Relaxed structures from a DFT study of these cases:
- the etch step (*N)2(*NH)SiCl + Cl2(g) → (*N)(*NH)SiCl2 + *NCl (Cl2 breaking the Si-N back bond (to *N)) on β-Si3N4(0001) with 6.0 Cl and 6.0 NH per nm²
- the etch step Cl2(g) → Cl (near the surface, with no covalent bond to it) + Cl (on the site's own Si), with the surface's Si-Cl parted, which frees Cl, where Cl isn't free, but shares its unpaired electron with Cl, 2.6 Å away (the first reaction of Cl2 near the Si-N back bond (to *N) of (*N)2(*NH)SiCl) on β-Si3N4(0001) with 6.0 Cl and 6.0 NH per nm²

They can include metastable forms and reference structures, such as a clean host or a free molecule. Learned potentials proposed many of the starting structures, and made any amorphous part.

A slab (Cl11H27N60Si45), relaxed in r2SCAN+rVV10 with the first 60 atoms held:
143
Lattice="13.1581 0 0 -6.5791 11.3953 0 0 0 27.5" pbc="T T F"
H 10.907 0.976 6
H 6.859 1.361 6
H 1.971 1.461 6
H 4.328 4.775 6
H 0.28 5.159 6
H 8.55 5.26 6
H -2.251 8.573 6
H 6.859 8.958 6
H 1.971 9.058 6
H 4.546 1.866 6.36
H -0.657 2.727 6.36
H 9.269 3.005 6.359
H -2.033 5.664 6.36
H 5.922 6.525 6.36
H 2.689 6.803 6.359
H 4.546 9.463 6.36
H -0.657 10.323 6.36
H -3.89 10.602 6.359
N 8.772 0 7.197
Si 10.487 0.212 7.197
Si 7.731 1.379 7.197
Si 1.52 2.207 7.197
N -0.203 2.392 7.197
N 4.609 2.426 7.197
N 8.752 2.779 7.197
N 2.193 3.798 7.197
Si 3.908 4.011 7.197
Si 1.152 5.177 7.197
Si 8.099 6.006 7.197
N -1.97 6.225 7.197
N 6.376 6.191 7.197
N 2.173 6.577 7.197
N -4.386 7.597 7.197
Si -2.672 7.809 7.197
Si 7.731 8.975 7.197
Si 1.52 9.804 7.197
N -0.203 9.989 7.197
N 4.609 10.023 7.197
N -4.406 10.375 7.197
N 4.386 0 8.649
N 10.985 1.02 8.649
N 1.97 1.372 8.649
N 6.783 1.406 8.649
Si 5.059 1.591 8.649
Si -1.152 2.42 8.649
Si 9.251 3.586 8.649
N -2.193 3.799 8.649
N 4.406 4.818 8.649
N 0.203 5.205 8.649
N 8.549 5.171 8.649
Si -1.52 5.389 8.649
Si 5.427 6.218 8.649
Si 2.672 7.384 8.649
N 4.386 7.597 8.649
N -2.173 8.617 8.649
N 1.97 8.969 8.649
N 6.782 9.003 8.649
Si 5.059 9.188 8.649
Si -1.152 10.017 8.649
Si -3.908 11.183 8.649
N 8.772 0 10.106
Si 10.489 0.205 10.097
Si 7.736 1.384 10.098
Si 1.513 2.209 10.098
N -0.214 2.388 10.097
N 4.618 2.419 10.097
N 8.755 2.789 10.098
N 2.193 3.798 10.105
Si 3.91 4.004 10.098
Si 1.157 5.182 10.098
Si 8.092 6.007 10.098
N -1.961 6.217 10.097
N 6.365 6.187 10.097
N 2.175 6.589 10.097
N -4.386 7.597 10.105
Si -2.67 7.803 10.098
Si 7.736 8.98 10.098
Si 1.513 9.806 10.098
N -0.214 9.985 10.097
N 4.618 10.016 10.097
N -4.404 10.386 10.097
N 10.969 1.026 11.549
N 4.389 4.825 11.55
N 0.206 5.188 11.55
N 4.386 0 11.647
N 1.981 1.382 11.55
N 6.786 1.388 11.55
Si 5.069 1.587 11.557
Si -1.16 2.414 11.556
Si 9.248 3.596 11.558
N -2.193 3.799 11.648
N 8.562 5.182 11.551
Si -1.51 5.387 11.557
Si 5.419 6.211 11.557
Si 2.67 7.395 11.557
N 4.386 7.597 11.647
N -2.19 8.623 11.55
N 1.984 8.981 11.551
N 6.786 8.986 11.55
Si 5.07 9.184 11.557
Si -1.16 10.01 11.557
Si -3.91 11.193 11.557
N -0.141 2.395 12.921
N 4.575 2.48 12.92
N 8.722 2.722 12.922
N 6.438 6.19 12.922
N -2.001 6.279 12.921
N 2.143 6.522 12.921
N -0.141 9.991 12.921
N 4.577 10.077 12.921
N -4.437 10.321 12.922
Si 10.463 0.218 12.987
Si 7.732 1.356 12.995
Si 1.539 2.222 12.992
Si 3.885 4.02 12.992
Si 1.156 5.155 12.992
Si 8.117 6.021 12.993
Si -2.693 7.818 12.993
Si 7.734 8.953 12.993
Si 1.537 9.817 12.995
N 8.773 0 13.069
N 2.193 3.799 13.06
N -4.386 7.597 13.06
H 4.577 1.954 13.784
H -0.589 2.696 13.777
H 9.165 2.999 13.789
H -2.002 5.752 13.785
H 5.981 6.453 13.786
H 2.599 6.786 13.785
H 4.573 9.548 13.784
H -0.598 10.254 13.785
H -3.98 10.585 13.785
Cl 10.994 1.107 14.788
Cl 2.048 1.348 14.795
Cl 6.713 1.354 14.791
Cl 4.388 4.898 14.795
Cl 0.142 5.148 14.795
Cl 8.628 5.146 14.796
Cl -2.191 8.697 14.795
Cl 2.046 8.936 14.792
Cl 6.721 8.948 14.796
Cl 9.313 0.273 17.242
Cl 1.62 11.179 18.829

A slab (Cl11H27N60Si45), relaxed in r2SCAN+rVV10 with the first 60 atoms held:
143
Lattice="13.1581 0 0 -6.5791 11.3953 0 0 0 27.5" pbc="T T F"
H 10.907 0.976 6
H 6.859 1.361 6
H 1.971 1.461 6
H 4.328 4.775 6
H 0.28 5.159 6
H 8.55 5.26 6
H -2.251 8.573 6
H 6.859 8.958 6
H 1.971 9.058 6
H 4.546 1.866 6.36
H -0.657 2.727 6.36
H 9.269 3.005 6.359
H -2.033 5.664 6.36
H 5.922 6.525 6.36
H 2.689 6.803 6.359
H 4.546 9.463 6.36
H -0.657 10.323 6.36
H -3.89 10.602 6.359
N 8.772 0 7.197
Si 10.487 0.212 7.197
Si 7.731 1.379 7.197
Si 1.52 2.207 7.197
N -0.203 2.392 7.197
N 4.609 2.426 7.197
N 8.752 2.779 7.197
N 2.193 3.798 7.197
Si 3.908 4.011 7.197
Si 1.152 5.177 7.197
Si 8.099 6.006 7.197
N -1.97 6.225 7.197
N 6.376 6.191 7.197
N 2.173 6.577 7.197
N -4.386 7.597 7.197
Si -2.672 7.809 7.197
Si 7.731 8.975 7.197
Si 1.52 9.804 7.197
N -0.203 9.989 7.197
N 4.609 10.023 7.197
N -4.406 10.375 7.197
N 4.386 0 8.649
N 10.985 1.02 8.649
N 1.97 1.372 8.649
N 6.783 1.406 8.649
Si 5.059 1.591 8.649
Si -1.152 2.42 8.649
Si 9.251 3.586 8.649
N -2.193 3.799 8.649
N 4.406 4.818 8.649
N 0.203 5.205 8.649
N 8.549 5.171 8.649
Si -1.52 5.389 8.649
Si 5.427 6.218 8.649
Si 2.672 7.384 8.649
N 4.386 7.597 8.649
N -2.173 8.617 8.649
N 1.97 8.969 8.649
N 6.782 9.003 8.649
Si 5.059 9.188 8.649
Si -1.152 10.017 8.649
Si -3.908 11.183 8.649
N 8.772 0.001 10.104
Si 10.489 0.206 10.098
Si 7.736 1.384 10.099
Si 1.512 2.209 10.099
N -0.215 2.388 10.098
N 4.618 2.418 10.098
N 8.755 2.791 10.098
N 2.193 3.798 10.104
Si 3.909 4.003 10.097
Si 1.156 5.182 10.098
Si 8.092 6.008 10.098
N -1.961 6.216 10.099
N 6.365 6.187 10.096
N 2.175 6.588 10.096
N -4.386 7.597 10.105
Si -2.669 7.802 10.099
Si 7.737 8.981 10.098
Si 1.512 9.807 10.098
N -0.215 9.985 10.098
N 4.618 10.016 10.096
N -4.403 10.387 10.098
N 4.39 4.823 11.549
N 1.982 8.981 11.549
N 6.787 8.988 11.55
N 4.387 0 11.648
N 10.97 1.024 11.551
N 1.982 1.384 11.552
N 6.788 1.392 11.552
Si 5.071 1.587 11.558
Si -1.16 2.412 11.559
Si 9.249 3.597 11.559
N -2.193 3.798 11.647
N 0.208 5.19 11.551
N 8.559 5.182 11.552
Si -1.509 5.385 11.559
Si 5.416 6.212 11.552
Si 2.67 7.397 11.553
N 4.386 7.598 11.638
N -2.189 8.62 11.552
Si 5.07 9.183 11.554
Si -1.16 10.009 11.558
Si -3.909 11.194 11.558
N -0.142 2.396 12.924
N 4.579 2.48 12.922
N 8.726 2.726 12.927
N 6.432 6.2 12.916
N -2.007 6.272 12.926
N 2.151 6.524 12.917
N -0.141 9.989 12.922
N 4.575 10.07 12.918
N -4.435 10.322 12.922
Si 10.467 0.215 12.992
Si 7.738 1.357 12.994
Si 1.536 2.224 12.994
Si 3.887 4.019 12.992
Si 1.161 5.158 12.992
Si 8.108 6.026 12.988
Si -2.693 7.814 12.995
Si 7.734 8.955 12.993
Si 1.538 9.819 12.992
N 8.773 0 13.059
N 2.195 3.799 13.058
N -4.387 7.597 13.062
H 4.579 1.953 13.786
H -0.599 2.66 13.789
H 9.2 2.975 13.786
H -1.991 5.749 13.792
H 5.975 6.462 13.78
H 2.602 6.792 13.782
H 4.578 9.544 13.782
H -0.597 10.257 13.785
H -3.977 10.585 13.786
Cl 10.978 1.078 14.795
Cl 2.045 1.351 14.799
Cl 6.725 1.35 14.798
Cl 4.391 4.897 14.795
Cl 8.565 5.149 14.808
Cl 0.161 5.168 14.794
Cl -2.19 8.691 14.798
Cl 2.047 8.944 14.795
Cl 6.723 8.951 14.797
Cl 10.75 3.994 16.861
Cl -0.859 2.988 17.613

A slab (Cl11H27N60Si45), relaxed in r2SCAN+rVV10 with the first 60 atoms held:
143
Lattice="13.1581 0 0 -6.5791 11.3953 0 0 0 25" pbc="T T F"
H 10.907 0.976 6
H 6.859 1.361 6
H 1.971 1.461 6
H 4.328 4.775 6
H 0.28 5.159 6
H 8.55 5.26 6
H -2.251 8.573 6
H 6.859 8.958 6
H 1.971 9.058 6
H 4.546 1.866 6.36
H -0.657 2.727 6.36
H 9.269 3.005 6.359
H -2.033 5.664 6.36
H 5.922 6.525 6.36
H 2.689 6.803 6.359
H 4.546 9.463 6.36
H -0.657 10.323 6.36
H -3.89 10.602 6.359
N 8.772 0 7.197
Si 10.487 0.212 7.197
Si 7.731 1.379 7.197
Si 1.52 2.207 7.197
N -0.203 2.392 7.197
N 4.609 2.426 7.197
N 8.752 2.779 7.197
N 2.193 3.798 7.197
Si 3.908 4.011 7.197
Si 1.152 5.177 7.197
Si 8.099 6.006 7.197
N -1.97 6.225 7.197
N 6.376 6.191 7.197
N 2.173 6.577 7.197
N -4.386 7.597 7.197
Si -2.672 7.809 7.197
Si 7.731 8.975 7.197
Si 1.52 9.804 7.197
N -0.203 9.989 7.197
N 4.609 10.023 7.197
N -4.406 10.375 7.197
N 4.386 0 8.649
N 10.985 1.02 8.649
N 1.97 1.372 8.649
N 6.783 1.406 8.649
Si 5.059 1.591 8.649
Si -1.152 2.42 8.649
Si 9.251 3.586 8.649
N -2.193 3.799 8.649
N 4.406 4.818 8.649
N 0.203 5.205 8.649
N 8.549 5.171 8.649
Si -1.52 5.389 8.649
Si 5.427 6.218 8.649
Si 2.672 7.384 8.649
N 4.386 7.597 8.649
N -2.173 8.617 8.649
N 1.97 8.969 8.649
N 6.782 9.003 8.649
Si 5.059 9.188 8.649
Si -1.152 10.017 8.649
Si -3.908 11.183 8.649
N 8.769 0.01 10.107
Si 10.485 0.231 10.113
Si 7.728 1.392 10.1
Si 1.495 2.218 10.093
N 4.591 2.409 10.091
N -0.219 2.473 10.117
N 8.747 2.788 10.09
Si 3.907 4.006 10.116
Si 1.15 5.19 10.115
Si 8.079 5.98 10.107
N 6.35 6.148 10.108
N -1.962 6.217 10.083
N 2.189 6.581 10.084
N 8.775 7.561 10.109
Si -2.67 7.793 10.09
Si 7.749 8.941 10.088
Si 1.521 9.814 10.091
N -0.204 9.981 10.092
N 4.63 10.036 10.097
N -4.339 10.304 10.066
N 2.191 3.79 10.171
N 1.855 1.208 11.504
Si -1.521 5.396 11.542
Si 2.713 7.418 11.512
N -2.163 8.589 11.547
N 6.808 8.922 11.548
N 1.999 8.987 11.535
Si 5.094 9.177 11.537
Si -3.816 11.084 11.527
N 10.902 1.099 11.575
N 6.771 1.427 11.553
Si 5.055 1.602 11.558
Si -1.147 2.465 11.62
Si 9.246 3.584 11.55
N 10.946 3.822 11.598
N 4.34 4.8 11.599
N 8.528 5.15 11.557
N 0.209 5.275 11.571
Si 5.402 6.18 11.575
N 4.417 7.601 11.603
Si -1.133 9.977 11.554
N -2.146 11.386 11.629
Cl 0.333 0.398 11.857
N 4.401 2.444 12.882
N 8.732 2.713 12.926
N -2.07 6.238 12.901
N 6.418 6.169 12.939
N 2.284 6.533 12.869
N -0.134 9.947 12.927
N -4.254 10.148 12.872
N 4.594 10.103 12.88
Si 10.424 0.228 12.992
Si 7.716 1.365 12.996
Si 3.756 4 13.048
Si 1.119 5.341 13.041
Si 8.093 5.97 13.008
Si -2.708 7.793 12.988
Si 7.768 8.894 12.981
Si 1.546 9.803 12.99
N 2.16 11.392 13.05
N 8.766 7.53 13.088
N -0.373 2.748 13.175
N 2.041 3.907 13.374
H 4.195 1.828 13.66
H -2.13 5.686 13.746
H 2.734 6.815 13.73
H -3.74 10.356 13.716
H -1.147 2.917 13.814
H 9.139 3.016 13.801
H 5.949 6.369 13.813
H 4.707 9.627 13.767
H -0.592 10.211 13.789
Si 1.049 2.736 14.131
Cl 2.156 1.097 14.702
Cl 0.148 5.937 14.747
Cl 10.929 0.978 14.842
Cl 6.647 1.383 14.752
Cl 4.454 4.817 14.828
Cl 8.588 5.095 14.819
Cl -2.182 8.65 14.803
Cl 2.108 8.945 14.778
Cl 6.75 9.016 14.774
Cl 0.339 3.128 16.033
